Computed values

Q: What does r²SCAN give for the (001) surface of Y4Pd3Si (Pmm2) (ending in Y over Si)?
A: The WF is 2.95 eV.

Task: estimate the r²SCAN result for a (0001)-oriented surface of Sc5Bi3S (P63/mcm) (terminated by Sc2S over Sc3Bi3).
Answer: WF 2.89 eV

Q: What does r²SCAN give for a (0001)-oriented surface of PtB (P-3m1) (terminated by Pt over B)?
A: The WF is 4.69 eV.

Q: What does r²SCAN give for a (10-11)-oriented surface of Y2Zr3Zn2 (R3m) (terminated by half a plane of Zr over Zn and Y)?
A: The WF is 3.13 eV.

Task: estimate the r2SCAN+rVV10 result for the (001) surface of SbTeSe (C2/m) (ending in half a plane of Sb over Se).
Answer: WF 5.18 eV

Task: estimate the r²SCAN result for a (01-15)-oriented surface of Ti2CO (R3m) (terminated by O over TiC).
Answer: WF 3.36 eV

Task: estimate the r²SCAN result for a (110)-oriented surface of cubic perovskite BaVO3 (terminated by half a plane of O over BaVO).
Answer: WF 3.82 eV

Q: What does r²SCAN give for the (001) surface of TmPdAl (Pnma) (ending in Tm over Pd)?
A: The WF is 3.40 eV.

Task: estimate the r²SCAN result for the (10-11) surface of SnTaS2 (P63/mmc) (ending in Sn over S).
Answer: WF 4.33 eV

Q: What does r²SCAN give for a (100)-oriented surface of Zr3TaC4 (Pm-3m) (terminated by Zr2C2 over ZrTaC2)?
A: The WF is 3.38 eV.

Task: estimate the r²SCAN result for a (100)-oriented surface of LiRuIn2 (Fm-3m) (terminated by half a plane of In over LiRu).
Answer: WF 3.59 eV

Q: What does r²SCAN give for a (100)-oriented surface of Ba2Cr3As2O2 (I4/mmm) (terminated by Ba2Cr3As2O2 over Ba2Cr3As2O2)?
A: The WF is 3.18 eV.

Task: estimate the r²SCAN result for a (10-11)-oriented surface of Y6AsO12 (R-3) (terminated by O over Y).
Answer: WF 5.04 eV

Task: estimate the r²SCAN result for a (10-11)-oriented surface of Co3In2S2 (R-3m) (terminated by CoIn over S).
Answer: WF 4.27 eV

Task: estimate the r2SCAN+rVV10 result for a (10-1)-oriented surface of AgMgSn2Te4 (P2/m) (terminated by Te over AgSn).
Answer: WF 4.74 eV

Q: What does r²SCAN give for a (101)-oriented surface of BaPdGe3 (I4mm) (terminated by half a plane of Ba over Ge and Pd)?
A: The WF is 2.52 eV.

Task: estimate the r²SCAN result for a (100)-oriented surface of Sc5NiPd4 (P4/mmm) (terminated by NiPd4 over 5 Sc).
Answer: WF 4.47 eV

Q: What does r²SCAN give for a (012)-oriented surface of NiCu (Pmmn) (terminated by NiCu over NiCu)?
A: The WF is 4.95 eV.

Q: What does r²SCAN give for a (010)-oriented surface of Ti5Te (Cmmm) (terminated by TiTe over 2 Ti)?
A: The WF is 2.93 eV.

Q: What does r²SCAN give for a (0001)-oriented surface of Zr6CN3 (R3) (terminated by N over 3 Zr, N and C)?
A: The WF is 4.34 eV.

Q: What does r²SCAN give for a (211)-oriented surface of MnGa4 (Im-3m) (terminated by MnGa2 over 2 Ga)?
A: The WF is 4.42 eV.

Q: What does r²SCAN give for a (10-11)-oriented surface of Zr6CO (R32) (terminated by Zr over O)?
A: The WF is 3.07 eV.

Q: What does r²SCAN give for a (0001)-oriented surface of π-phase Mg3FeAl9Si5 (terminated by 2 Si over 3 Al)?
A: The WF is 4.56 eV.

As measured, Mo2N (phase not stated) has a work function of 5.33 eV.
Task: estimate the r²SCAN result for a (101)-oriented surface of Mo2N (I41/amd) (terminated by MoN over Mo).
Answer: WF 3.87 eV